| formula | symmetry | case | method | remark | result |
|---|---|---|---|---|---|
| formation of Al(CH2)(CH3)2 and OH from Al(CH3)3 and a free O atom via gas-phase abstraction | - | - | transition-state theory with Eckart tunneling on ωB97M-V//ωB97X-D3(BJ) | in ωB97M-V at 300 °C it's limited by collisions, so only an upper bound; overstated, as the saddle lies below the reactants; the pair may be trapped as a complex | log10(k∞/k_coll) at 100 °C 0.0; log10(k∞/k_coll) at 200 °C 0.0; log10(k∞/k_coll) at 300 °C 0.0; log10(k∞/k_coll) at 400 °C 0.0 |
| adsorbate-free cubic-phase TaN(100) with structural distortion | - | C atom (bonded to H and 2 C; one of 2 alike) of intact adsorbed CoCp2, coverage 0.65 per nm² | r2SCAN on r2SCAN+rVV10 geometries | the thin slab distorts; the surface is metastable, as it has a lower form; partly dissociated, with a bond stretched by over 18% | ground-state QTAIM charge of C -0.07 e; Bader charge of C with the core hole (hole charge included) -1.28 e; Bader electron gain ΔN of the adsorbate in response to core ionization (overestimates the transferred charge) 0.74 |
| Ga3AlP4 | P-43m, #215 | Se-for-P substitution, an ordered alloy | DFT-r2SCAN | - | QTAIM charge of the Se atom with the defect in the +1 charge state -1.02 e |
| single Au atom adsorbed on Ta(110) at a biaxial strain of −3% | - | - | r2SCAN+rVV10 | not checked against measurements | lowest hopping diffusion barrier 0.421 eV |
| tetragonal (P42/nmc) Hf0.5Zr0.5O2 with Ga on 9.38% of the cation sites and V on 9.38% of the cation sites | - | stress-free, one quasi-random Hf13Zr13Ga3V3O64 cell | DFT (LDA) | the same calculation in r2SCAN+rVV10 missed its lab check; the tetragonal cell is distorted, and is tetragonal only on average | total energy relative to the ferroelectric orthorhombic phase (Pca21) -35.6 meV per formula unit |
| CdTe | - | Cu-for-Cd substitution, net spin 1 μB at charge 0 and 0 μB at charge -1 | DD-r2SCAN | such values missed their lab check | vertical transition energy for radiative electron capture, initial charge state 0 1.27 eV; vertical photoionisation energy for electron release from charge state -1 1.51 eV; vertical transition energy for radiative hole capture, initial charge state -1 0.29 eV; vertical optical ionization energy, hole to the valence band, initial charge state 0 0.53 eV |
| amorphous In-Ga-Zn oxide (In:Ga:Zn = 1:4:1) | - | O atom (bonded to 1 In and 3 Ga; to 3 Ga without the defect; 2.98 Å from the defect) at an O vacancy (charge +2; the missing O was bonded to 1 In and 3 Ga; nearest metals Ga at 2.1 Å, Ga at 2.2 Å, Ga at 2.3 Å, In at 2.5 Å and Ga at 3.1 Å) | LAK on r2SCAN geometries | such values missed their lab check; a learned potential made the glass; includes a lasting rearrangement of the glass | oxygen-17 quadrupolar coupling C_Q 3.25 MHz |
| second transition state in the aqueous cleavage of the Si-O bond of Si(OH)2-O in the ring Si(OH)2O(SiH2O)4 (a cluster model of SiO2) by HO2⁻ (keeping its O-O bond) | - | 3 further explicit waters, etchant at 1 mol/L, associative path; at this point: Si-O breaks | B3LYP-D4/C-PCM | - | Si–O(leaving group) distance 2.375 angstrom; imaginary frequency (absolute value) 181 1/cm |
| clean MgO(100) surface | - | C atom (bonded to 3 H and C; one of 2 alike) of intact adsorbed iPrOH, coverage 0.71 per nm² | r2SCAN ΔSCF on r2SCAN+rVV10 geometries | - | C 1s core-level binding energy (CLBE, from the surface's pre-adsorption vacuum level, aligned to one measured peak) 289.82 eV |
| amorphous Ta2O5 with 4.7 OH per nm² | - | reaction O-Zr(NEtMe)3* + H2O → O-Zr(NEtMe)2(OH)* + HNEtMe (co-reactant's ligand exchange; following O-H* + Zr(NEtMe)4 → O-Zr(NEtMe)3* + HNEtMe; the grafted Zr is bonded to one O and one OH of the surface), 1.27 nm² cell | ωB97M-V//r2SCAN+rVV10 | r2SCAN+rVV10 missed its lab check on barriers; a barrierless path may exist; a higher saddle may lie on the way; a lower path may exist; one patch of a glass that a learned potential made; other bonds change too; the saddle covers only a later part of the step | activation energy from the start of the reaction path 0.05 eV; ETS relative to separated reactants -1.12 eV |
| amorphous InGaZnO4 with 6.9 OH per nm² | - | band of the Hf-O stretch of O bonded to Hf and two Zn (mixed with the symmetric Zn-O stretch of O bonded to Hf and two Zn; one mode per cell) at the reacting site before the step O-H* + O-HfCl3* → (O)2HfCl2* + HCl (earlier: HfCl4 binds at O-H and loses Cl as HCl), 1.2 nm² cell | DFT-PBEsol | one small patch, and a learned potential made the glass | mean bond length ⟨r⟩ of the stretching bonds 1.932 angstrom |
| α-cristobalite SiO2(101) surface with 4.9 single silanol groups per nm² | - | O atom (in C13H17O4Zr; bonded to C and O; accepting an H bond from O; one of 2 alike) of the adsorbed product of the step O-Zr(MeCp)2(OMe)* + O3 → O-Zr(MeCp)(OMe)(MeCpO3)* (earlier: Zr(MeCp)2Me(OMe) binds at O-H and loses Me as CH4), coverage 0.61 per nm² | PBEsol ΔSCF on r2SCAN+rVV10 geometries | its lab check passed, but had no case like this; the product may have lower forms; less sure, as electrons probably drifted into a level that the hole pulls down | O 1s core-level binding energy (CLBE, from the surface's pre-adsorption vacuum level, aligned to one measured peak) 539.35 eV; O 1s BE shift from the substrate signal 1.41 eV |
| an O vacancy near the interface of HfO2 on In-terminated InP(001) | - | 1.2 Å into the amorphous HfO2 from interface 1, the upper cation-terminated (001) face of InP against HfO2, at a site bonded to 2 Hf + 1 In | DFT-HSE06 | one site in one model; shallow levels aren't counted; a nearby site is lower; a lower state of another sort isn't counted; a lower structure may be missing | stable charge state q at EF = EV (InP) 2 e; stable charge state at the CBM of InP 0.00 e |
| splitting of Si(OSiH3)(OH)2-OH (model cluster for SiO2) at its Si–O bond by the HF2⁻ anion together with the NH4⁺ cation in aqueous medium | - | 3 further explicit waters, etchant at 1 mol/L, its parts already together, associative path | LC-ωPBE-D3(BJ)/SMD//B3LYP-D4 | this method missed its lab check; the change with temperature is unreliable | log10 of the Eyring rate constant per bond (s⁻¹) at 80 °C and 1 M preassociated etchant 4.1 |
| the gas-phase protolysis Al(C2H5)2(CH3O) + CH3OH → Al(C2H5)(CH3O)2 + C2H6 | - | - | PW6B95-D3(BJ)//ωB97X-D3(BJ) | the same calculation in ωB97M-V missed its lab check on activation energies | activation enthalpy ΔH‡ at 298 K for the singlet pathway from isolated reactants -16.9 kJ mol⁻¹ |
| In-Ga-Zn oxide (amorphous, 4:1:1 metal atomic ratio) | - | Ga atom (bonded to 4 O; 3.99 Å from the defect) at an O vacancy (charge 0; the missing O was bonded to 3 In and 2 Zn; nearest metals In at 1.5 Å, In at 2.3 Å, In at 2.4 Å, Zn at 2.4 Å and Zn at 2.5 Å) | LAK on r2SCAN geometries | such values missed their lab check; a learned potential made the glass | ⁷¹Ga quadrupole coupling constant (C_Q) -25.2 MHz |